First-principles data

formula  system  method  remark  result
normal Zn-O bond near the interface of a-HfO2 on a-InGaZn4O7  0.2 Å into the amorphous HfO2 from interface 1, total charge 0, reaction: Zn-O + H2 → Zn-H + H-O  HISS  one path at one site in one model; an end point may not be fully relaxed; not checked against measurements  TS energy referenced to the separated reactants, neutral site and gas-phase H2 2.20 eV; ΔE_FS vs. neutral site + H2(g) 1.15 eV
near-interfacial oxygen vacancy in the SiO2/Si(001) system  0.0 Å into the Si from interface 1, total charge 0, reaction: Si-Si + H2 → Si-H + H-Si  HSE06 hybrid DFT  one path at one site in one model; not checked against measurements  TS energy referenced to the separated reactants, neutral site and gas-phase H2 2.35 eV